Calculated properties

[PBEsol ΔSCF on r2SCAN+rVV10 geometries] pristine Pd(111), N atom (in F2N; bonded to 2 F, and to Pd of the surface) of reacted NF3 (split into F2N (on Pd) and F (on Pd)), coverage 0.95 per nm² (remark: not checked against measurements; other products may be lower): EB(N 1s) + Φ(adsorbate-free surface) − EB(N 1s of N bonded to 3 F in gas-phase NF3) = -7.90 eV
[r2SCAN] amorphous In-Ga oxide (In:Ga = 1:1), O atom (bonded to 2 In and 1 Ga; 3.52 Å from the defect) at an O vacancy (charge 0; the missing O was bonded to 2 In and 2 Ga; nearest metals In at 2.0 Å, Ga at 2.0 Å, Ga at 2.4 Å, In at 2.9 Å and In at 3.4 Å) (remark: not checked against measurements; a learned potential made the glass; with the core hole its sign may differ): initial-state chemical shift of the O 1s binding energy from its mean in the defect-free film = -0.27 eV, O 1s BE shift (initial state only, same atom, defective minus pristine) = -0.20 eV
[RPBE//rev-vdW-DF2] adsorbed CH3O on the rhodium (211) surface already bearing 1.7 methylcyclopentadienyl groups per square nanometer, 1.78 nm² cell (remark: the same calculation in rev-vdW-DF2 missed its lab check on clean surfaces; the layer has a lower arrangement that the search missed; the clean surface's cell may differ in width): adsorption energy difference from the bare surface (positive if weaker) = 0.13 eV
[r2SCAN] MgZnO2 (Pmc2_1), chromium at the magnesium position, an ordered alloy: local magnetic moment on the Cr atom in charge state +1, within its PAW sphere = 2.56 Bohr magnetons, local magnetic moment on the Cr atom in charge state 0, within its PAW sphere = 3.27 Bohr magnetons
[DD-r2SCAN] gallium arsenide, complex formed by magnesium at the gallium position and arsenic on the gallium site, in its lowest form at each charge: relaxation volume ΔV_rel of the -1 charge state, Fermi energy at the valence band edge = 17.9 Å3, relaxation volume of the defect with charge -1, electron chemical potential at the CBM = -0.4 Å3, (dE_f/dε_∥)_min over orientations, (001) biaxial strain, tension positive, q = -1, EF = E_VBM = -98 meV/%, maximum dE_f/dε over defect orientations for biaxial tensile strain in the (001) plane, q = -1, EF at the VBM = -91 meV/%, minimum ∂E_form/∂ε over orientations, uniaxial tension along [110] with lateral relaxation, charge state -1, Fermi level at Ev = -69 meV/%, max. dE_f/dε over orientations (uniaxial stress ∥ [110], tensile ε > 0, q = -1, EF = E_VBM) = -21 meV/%
[r2SCAN] amorphous Ga2O3, O atom (bonded to 3 Ga; 2.10 Å from the defect) at interstitial H (charge -1; as a hydroxyl; nearest metals Ga at 2.4 Å, Ga at 2.5 Å, Ga at 2.8 Å, Ga at 3.0 Å and Ga at 3.0 Å) (remark: not checked against measurements; a learned potential made the glass; metals trap two of the electrons; includes a lasting rearrangement of the glass; without the cell's charged background, about 0.2 eV higher per unit of positive charge; with the core hole its sign may differ): initial-state chemical shift of the O 1s binding energy from its mean in the defect-free film = 0.46 eV, O 1s BE shift (initial state only, same atom, defective minus pristine) = 0.07 eV
[rev-vdW-DF2] pristine Ta(110), ordered monolayer of the phosphonic acid C6H2F5O3P (R-PO(OH)2 → RPO3H* + ½ H2, R = pentafluorophenyl), 3.26 molecules per nm², 2 per cell: average number of bonds formed with the substrate = 4 per molecule, average length of the bonds between the molecule's oxygen and surface tantalum = 2.27 Å
[r2SCAN] C_O defect near the interface between amorphous Al2O3 and the amorphous InGa3Zn2O8 beneath it, 1.0 Å into the amorphous InGa3Zn2O8 from interface 1 (remark: one site in one model; shallow levels aren't counted; includes a wider rearrangement of the stack): Fermi-level-independent charge state in the band gap of amorphous InGa3Zn2O8 = 6 e
[harmonic transition-state theory on r2SCAN+rVV10//rev-vdW-DF2] the reaction CH3* → CH2* + H* on Al-terminated γ-TiAl(110) precovered with 10.2 CH3 per nm², 1.37 nm² cell (remark: the same calculation in rev-vdW-DF2 missed its lab check on clean surfaces' barriers; the surface itself rearranges; the layer rearranges into a lower form than its reference; the layer has a lower arrangement that the search missed; counts from the reactant's rearranged layer; the top may be too high, as its layer is in a higher form than the reactant's; may include a further rebuilding of the surface; the slab's lower magnetic state isn't used): log10 of the rate constant of the forward reaction in s⁻¹ at 200 °C = 10.7, log10 of the rate constant of the forward reaction in s⁻¹ at 300 °C = 11.1, log10 of the rate constant of the forward reaction in s⁻¹ at 400 °C = 11.4, log10(k_rev/s⁻¹) at 300 °C, per site at unit coverages = -0.8
[DD-PBE0 on HSE06 geometries] HfO2 (Pca21), Si on Hf's site next to interstitial O, charge -1, spin 1/2, about C1 symmetry, nucleus: Hf with 7 O at 2.03 to 2.21 Å, 3.42 Å from the atom with the most spin (remark: this charge is never the stable one; the electron may be partly the host's own; the isotropic part lacks core polarization): ¹⁷⁷Hf Fermi contact hyperfine interaction = -8.71 MHz, dipolar ¹⁷⁷Hf hyperfine coupling constant T (A∥ = a_iso + 2T) = 1.32 MHz
[B3LYP-D4/C-PCM] first intermediate in the aqueous cleavage of the Si-N bond of Si(OSiH3)2(NH2)-NHSiH3 (a cluster model of silicon oxynitride) by two HF, 3 further explicit waters, etchant at 1 mol/L, its parts already together, associative path; at this point: adduct: distance between the central Si and the leaving N = 1.738 Å, new Si–F bond length = 1.732 Å, ∠(new ligand–central atom–leaving group) = 90 deg
[transition-state theory with Eckart tunneling on ωB97M-V//ωB97X-D3(BJ)] gas-phase ligand-exchange reaction RhF6 + TiCl4 → RhClF5 + TiCl3F (remark: not checked against measurements; in ωB97M-V at 300 °C it's limited by collisions, so only an upper bound; overstated, as the saddle lies below the reactants; the pair may be trapped as a complex): base-10 logarithm of the high-pressure-limit probability of reaction per collision at 100 °C = 0.0, base-10 logarithm of the high-pressure-limit probability of reaction per collision at 200 °C = 0.0, base-10 logarithm of the high-pressure-limit probability of reaction per collision at 300 °C = 0.0, base-10 logarithm of the high-pressure-limit probability of reaction per collision at 400 °C = 0.0